DFT results

With evGW@r²SCAN, we obtain for Ba2InO3Br (space group P4/nmm) a computed minimum direct energy gap of 4.329 eV.
Calculations on monoclinic MgCd2BeSSe3 (space group Pm, #6) with DFT-PBEsol yield a computed minimum direct energy gap of 1.075 eV.
With DD-r²SCANH, we obtain for AlN (uniaxially strained by +0.5% along [0001]) a computed minimum direct energy gap of 6.669 eV. Measurements on unstrained AlN (wurtzite, P63mc) find a band gap of 6.2 eV (298 K).
With B1WC, we obtain for tetragonal AlPS4 (space group I-4, #82) (biaxially strained by +0.5% in the (001) plane) a computed minimum direct energy gap of 3.780 eV.
Calculations on Mg2GeSiN4 (space group I-4) with GW (G₀W₀@HSE06) yield a computed minimum direct energy gap of 5.382 eV.
Calculations on Rh2O3(II)-type Ga2O3 with DSH yield a computed minimum direct energy gap of 5.645 eV. As measured, Ga2O3 (β, monoclinic, C2/m) has a smallest direct gap of 4.76 eV.
With PBEsol+D3, we obtain for rhombohedral AuSnAs (space group R3m, #160) a computed minimum direct energy gap of 0.943 eV.
Calculations on trigonal Mg2TiO4 (space group P-3m1, #164) ([1-100]–[0001] shear strain: +1.5%) with RS-DDH yield a computed minimum direct energy gap of 7.248 eV.
Calculations on GaAlN2 (space group P4/mmm) (+2% biaxial strain in the (100) plane) with rMS-RPBEl yield a computed minimum direct energy gap of 1.898 eV.
Calculations on orthorhombic In2AlSb3 (space group Cmc2_1, #36) with optB88-vdW yield a computed minimum direct energy gap of 0.204 eV.
Calculations on ZnSc2GeN4 (space group I-4) with vdW-DF3-opt1 yield a computed minimum direct energy gap of 2.931 eV.
With DFT-r2SCAN, we obtain for Cs3F2I (space group P-3m1) a computed minimum direct energy gap of 3.796 eV.
With GW (G₀W₀@PBEsol), we obtain for monoclinic Sn2Pb2S2TeSe (space group Pm, #6) (uniaxially strained by -1.2% along [100]) a computed minimum direct energy gap of 1.212 eV.
Calculations on tetragonal KHCl2 (space group I4/mcm, #140) with DFT-HSE06 yield a computed minimum direct energy gap of 6.944 eV.
With rVV10, we obtain for HgPbS2 (space group P-4m2) (at 0.5 GPa) a computed minimum direct energy gap of 0.882 eV.
With DFT-HSE06, we obtain for wolframite InTaO4 (space group P2/c, #13) (biaxially strained by -1% in the (001) plane) a computed minimum direct energy gap of 5.562 eV, an E_strain of 2.365 meV/atom and an average in-plane normal stress (+ tensile, − compressive) of -3.183 GPa.
With DFT-HSE06, we obtain for rhombohedral NaSbSe2 (space group R-3m, #166) (cell parameters taken from NaGdSe2) a computed minimum direct energy gap of 1.394 eV. Measurements on unstrained NaSbSe2 (Fm-3m) find a band gap of 1.3 eV (298 K, approximate).
With rev-vdW-DF2, we obtain for tetragonal YAgS2 (space group P-42_1m, #113) (cell parameters taken from YAgSe2) a computed minimum direct energy gap of 1.204 eV.
With sX-LDA, we obtain for tetragonal KCaBN2 (space group I-4m2, #119) a computed minimum direct energy gap of 1.816 eV.
Calculations on trigonal NaAlMo2O8 (space group P-3m1, #164) with mBEEF yield a computed minimum direct energy gap of 4.352 eV. In experiments on NaAlMo2O8 (monoclinic, C2/c), the optical gap is 4.5 eV (ceramic, diffuse reflectance).
Calculations on PbHg3ZnS5 (space group R3m) (on the lattice of CdHg3ZnS5) with DFT-HSE06 yield a computed minimum direct energy gap of 1.148 eV.
With DFT (LDA), we obtain for hexagonal NaIBr2 (space group P6_3/mmc, #194) a computed minimum direct energy gap of 0.642 eV.
Calculations on tetragonal K2CaCdSb2 (space group P-4m2, #115) (uniaxially strained by +1.2% along [100]) with DFT-HSE06 yield a computed minimum direct energy gap of 1.252 eV, an E_strain of 0.656 meV/atom and a longitudinal stress in uniaxial tension (+) or compression (−) of 0.498 GPa.
Calculations on trigonal AlIn6GaN8 (space group P3m1, #156) with HISS yield a computed minimum direct energy gap of 1.764 eV.
Calculations on triclinic C2F6O3 (space group P-1, #2) (pressurized to 3 GPa) with DD-RSH-CAM yield a computed minimum direct energy gap of 12.74 eV.
Calculations on monoclinic ScAlO3 (space group P2_1/m, #11) (biaxially strained by +1.5% in the (100) plane) with SCAN0 yield a computed minimum direct energy gap of 7.889 eV.
With r²SCANh, we obtain for ZrGeO4 (space group Cmmm) (+1.5% biaxial strain in the (001) plane) a computed minimum direct energy gap of 2.846 eV.
With DFT-PBEsol, we obtain for tetragonal Ba5Sb2OTe (space group P4/mmm, #123) a computed minimum direct energy gap of 0.456 eV.
With M05-2X, we obtain for cubic Be3ZnSe4 (space group P-43m, #215) (biaxially strained by +0.5% in the (110) plane) a computed minimum direct energy gap of 5.670 eV.
Calculations on triclinic TlTeH (space group P-1, #2) (under biaxial strain of +1.6% in the (100) plane, other dimensions fixed) with B3LYP (remark: doubtful) yield a computed minimum direct energy gap of 0.996 eV.
Calculations on Hg2SnSiP4 (space group I-4) with DFT-HSE06 yield a computed minimum direct energy gap of 1.173 eV.
Calculations on AlBNAs (space group Amm2) with optB88-vdW yield a computed minimum direct energy gap of 2.239 eV.